Calculated properties

r²SCAN predicts that Na6Mg(SO4)4 (No. 14) has a root-mean-square displacement of Na along one axis at 0 K of 0.070 Å, a root-mean-square displacement of Mg along one axis at 0 K of 0.053 Å, a root-mean-square displacement of S along one axis at 0 K of 0.044 Å and a root-mean-square displacement of O along one axis at 0 K of 0.066 Å. r²SCAN predicts that B2 ErZn (No. 221) has a root-mean-square displacement of Er along one axis at 0 K of 0.036 Å and a root-mean-square displacement of Zn along one axis at 0 K of 0.051 Å. r²SCAN gives edgarbaileyite (Hg6Si2O7) a root-mean-square displacement of Hg along one axis at 0 K of 0.039 Å, a root-mean-square displacement of Si along one axis at 0 K of 0.043 Å and a root-mean-square displacement of O along one axis at 0 K of 0.063 Å. r²SCAN gives rubidium metaborate (No. 167) a root-mean-square displacement of Rb along one axis at 0 K of 0.052 Å, a root-mean-square displacement of B along one axis at 0 K of 0.060 Å and a root-mean-square displacement of O along one axis at 0 K of 0.069 Å. r²SCAN gives Cu2HgSnSe3S (No. 8) a root-mean-square displacement of Cu along one axis at 0 K of 0.055 Å, a root-mean-square displacement of Hg along one axis at 0 K of 0.045 Å, a root-mean-square displacement of Sn along one axis at 0 K of 0.039 Å, a root-mean-square displacement of Se along one axis at 0 K of 0.044 Å and a root-mean-square displacement of S along one axis at 0 K of 0.052 Å. r2SCAN+U predicts that YMnTeO6 (No. 15) has a root-mean-square displacement of Y along one axis at 0 K of 0.037 Å, a root-mean-square displacement of Mn along one axis at 0 K of 0.038 Å, a root-mean-square displacement of Te along one axis at 0 K of 0.028 Å and a root-mean-square displacement of O along one axis at 0 K of 0.055 Å. r2SCAN+rVV10 predicts that CsErS2 (No. 166) has a root-mean-square displacement of Cs along one axis at 0 K of 0.045 Å, a root-mean-square displacement of Er along one axis at 0 K of 0.034 Å and a root-mean-square displacement of S along one axis at 0 K of 0.051 Å. r2SCAN+U gives BiCrSbO6 (No. 102) a root-mean-square displacement of Bi along one axis at 0 K of 0.029 Å, a root-mean-square displacement of Cr along one axis at 0 K of 0.036 Å, a root-mean-square displacement of Sb along one axis at 0 K of 0.029 Å and a root-mean-square displacement of O along one axis at 0 K of 0.057 Å. r²SCAN gives ZrSnTe (P4/nmm) a root-mean-square displacement of Zr along one axis at 0 K of 0.037 Å, a root-mean-square displacement of Sn along one axis at 0 K of 0.035 Å and a root-mean-square displacement of Te along one axis at 0 K of 0.035 Å. r²SCAN predicts that strontium copper tetrasilicate (No. 130) has a root-mean-square displacement of Sr along one axis at 0 K of 0.042 Å, a root-mean-square displacement of Cu along one axis at 0 K of 0.040 Å, a root-mean-square displacement of Si along one axis at 0 K of 0.042 Å and a root-mean-square displacement of O along one axis at 0 K of 0.064 Å. r2SCAN+rVV10 gives Ag2HgSI2 (Cmc21) a root-mean-square displacement of Ag along one axis at 0 K of 0.062 Å, a root-mean-square displacement of Hg along one axis at 0 K of 0.046 Å, a root-mean-square displacement of S along one axis at 0 K of 0.057 Å and a root-mean-square displacement of I along one axis at 0 K of 0.050 Å. r²SCAN predicts that Ca2InSbO6 (P21/c) has a root-mean-square displacement of Ca along one axis at 0 K of 0.048 Å, a root-mean-square displacement of In along one axis at 0 K of 0.032 Å, a root-mean-square displacement of Sb along one axis at 0 K of 0.028 Å and a root-mean-square displacement of O along one axis at 0 K of 0.057 Å. r²SCAN gives CaZn2Si2O7·H2O (Aea2) a root-mean-square displacement of Ca along one axis at 0 K of 0.050 Å, a root-mean-square displacement of Zn along one axis at 0 K of 0.043 Å, a root-mean-square displacement of H along one axis at 0 K of 0.139 Å, a root-mean-square displacement of Si along one axis at 0 K of 0.042 Å and a root-mean-square displacement of O along one axis at 0 K of 0.060 Å. r²SCAN predicts that Zr2Ga3 (No. 43) has a root-mean-square displacement of Zr along one axis at 0 K of 0.036 Å and a root-mean-square displacement of Ga along one axis at 0 K of 0.041 Å. r²SCAN gives trivanadium tetrasulfide (No. 12) a root-mean-square displacement of V along one axis at 0 K of 0.043 Å and a root-mean-square displacement of S along one axis at 0 K of 0.046 Å. r2SCAN+rVV10 predicts that zirconium(IV) sulfide (No. 166) has a root-mean-square displacement of Zr along one axis at 0 K of 0.043 Å and a root-mean-square displacement of S along one axis at 0 K of 0.051 Å. r2SCAN+U gives perovskite ScVO3 a root-mean-square displacement of Sc along one axis at 0 K of 0.043 Å, a root-mean-square displacement of V along one axis at 0 K of 0.036 Å and a root-mean-square displacement of O along one axis at 0 K of 0.055 Å. r²SCAN gives strontium monofluorophosphate (No. 14) a root-mean-square displacement of Sr along one axis at 0 K of 0.041 Å, a root-mean-square displacement of P along one axis at 0 K of 0.043 Å, a root-mean-square displacement of O along one axis at 0 K of 0.063 Å and a root-mean-square displacement of F along one axis at 0 K of 0.065 Å. r2SCAN+rVV10 predicts that AlSiSe (R-3m) has a root-mean-square displacement of Al along one axis at 0 K of 0.053 Å, a root-mean-square displacement of Si along one axis at 0 K of 0.051 Å and a root-mean-square displacement of Se along one axis at 0 K of 0.044 Å. r²SCAN gives Cu2ZnSiTe2S2 (No. 42) a root-mean-square displacement of Cu along one axis at 0 K of 0.053 Å, a root-mean-square displacement of Zn along one axis at 0 K of 0.051 Å, a root-mean-square displacement of Si along one axis at 0 K of 0.049 Å, a root-mean-square displacement of Te along one axis at 0 K of 0.038 Å and a root-mean-square displacement of S along one axis at 0 K of 0.051 Å. r²SCAN predicts that SrPdZn (No. 62) has a root-mean-square displacement of Sr along one axis at 0 K of 0.044 Å, a root-mean-square displacement of Pd along one axis at 0 K of 0.045 Å and a root-mean-square displacement of Zn along one axis at 0 K of 0.050 Å. r²SCAN predicts that 6H-Ba3ErRu2O9 has a root-mean-square displacement of Ba along one axis at 0 K of 0.038 Å, a root-mean-square displacement of Er along one axis at 0 K of 0.028 Å, a root-mean-square displacement of Ru along one axis at 0 K of 0.030 Å and a root-mean-square displacement of O along one axis at 0 K of 0.061 Å. r²SCAN predicts that BiCdO3 (No. 146) has a root-mean-square displacement of Bi along one axis at 0 K of 0.030 Å, a root-mean-square displacement of Cd along one axis at 0 K of 0.039 Å and a root-mean-square displacement of O along one axis at 0 K of 0.061 Å. r²SCAN gives Y3CrS6 (No. 58) a root-mean-square displacement of Y along one axis at 0 K of 0.039 Å, a root-mean-square displacement of Cr along one axis at 0 K of 0.042 Å and a root-mean-square displacement of S along one axis at 0 K of 0.049 Å.